First-principles data

Cr2WMoN4 (Pmm2), +1.5% biaxial strain in the (001) plane | GGA-PBE | density of states within about 0.2 eV of the Fermi level 0.548 states/eV per atom | spin polarisation near the Fermi level 40.36 % | largest spin moment on one atom 1.638 μB
MoW₂Nb (Imm2), sheared by +1.8% between the [001] and [100] axes | GGA-PBE | density of states within about 0.2 eV of the Fermi level 0.428 states/eV per atom | energy relative to the unstrained cell 1.800 meV/atom | shear stress 1.889 GPa
Ru₅Nb₃WTi (Pm) | GGA-PBE | density of states within about 0.2 eV of the Fermi level 0.661 states/eV per atom
GaInNSb (Pmm2) | GGA-PBE | density of states within about 0.2 eV of the Fermi level 0.307 states/eV per atom | mean Fermi velocity 7.103 10⁵ m/s
GaCoHf (P6̄2m) | GGA-PBEsol | density of states within about 0.2 eV of the Fermi level 0.679 states/eV per atom
ReSTe (P6̄m2) | LDA (VWN) | density of states within about 0.2 eV of the Fermi level 0.851 states/eV per atom
CuAuY₂Sb₄ (P4̄m2), (001) in-plane biaxial strain of +1% | GGA-PBEsol | density of states within about 0.2 eV of the Fermi level 0.308 states/eV per atom | energy relative to the unstrained cell 1.372 meV/atom | mean in-plane stress, positive in tension 1.015 GPa
NiGe (nickel monogermanide) (Pm3̄m) | r²SCAN | density of states within about 0.2 eV of the Fermi level 0.461 states/eV per atom | mean Fermi velocity 6.769 10⁵ m/s
Cu₂AgSb (R3̄m), pressure: 4.5 GPa | LAK | density of states within about 0.2 eV of the Fermi level 0.252 states/eV per atom
MoTaCN (R3m) | rVV10 | density of states within about 0.2 eV of the Fermi level 0.351 states/eV per atom | mean Fermi velocity 5.740 10⁵ m/s
α-tungsten diphosphide, ε_[010] = +0.8%, uniaxial | GGA-PBE | density of states within about 0.2 eV of the Fermi level 0.281 states/eV per atom
AgAl (Pm3̄m) | GGA-PBEsol | density of states within about 0.2 eV of the Fermi level 0.450 states/eV per atom | mean Fermi velocity 8.547 10⁵ m/s
cubic Laves phase Co₂Ta, using the ZrCo₂ cell parameters | GGA-PBE | density of states within about 0.2 eV of the Fermi level 1.474 states/eV per atom | spin polarisation near the Fermi level -17.42 % | largest spin moment on one atom 0.285 μB
Te (tellurium) (Pm3̄m), ε_[110] = -2%, uniaxial | r²SCAN | density of states within about 0.2 eV of the Fermi level 0.557 states/eV per atom | mean Fermi velocity 15.69 10⁵ m/s | uniaxial stress, positive in tension -0.405 GPa
Co₂RuSi₃ (P4/mmm) | LDA | density of states within about 0.2 eV of the Fermi level 0.518 states/eV per atom
Al₂Ba₃Si₂ (Immm), +1% biaxial strain in (001), no Poisson relaxation | LDA | density of states within about 0.2 eV of the Fermi level 0.465 states/eV per atom
Si5CGe4 (R3m) | rVV10 | density of states within about 0.2 eV of the Fermi level 0.062 states/eV per atom
SnCu₃ (P6₃/mmc) | LDA | density of states within about 0.2 eV of the Fermi level 0.248 states/eV per atom
Th2BiN2 (I4/mmm), at 2 GPa | GGA-PBEsol | density of states within about 0.2 eV of the Fermi level 0.176 states/eV per atom
Ga2NP (P-6m2), on the lattice of Al2NP | rev-vdW-DF2 (remark: doubtful) | density of states within about 0.2 eV of the Fermi level 0.074 states/eV per atom
FeMnGe (P6₃/mmc), (0001) in-plane biaxial strain of +1% | LAK | density of states within about 0.2 eV of the Fermi level 0.931 states/eV per atom | spin polarisation near the Fermi level -67.28 % | largest spin moment on one atom 3.384 μB
K2PbCuCl6 (Fm-3m), at 1 GPa | GGA-PBEsol (remark: doubtful) | density of states within about 0.2 eV of the Fermi level 0.158 states/eV per atom
Cu₂H (C2/m) | vdW-DF-cx | density of states within about 0.2 eV of the Fermi level 0.160 states/eV per atom | mean Fermi velocity 9.458 10⁵ m/s
KBiNb2O6 (P4/mmm) | RPBE | density of states within about 0.2 eV of the Fermi level 0.429 states/eV per atom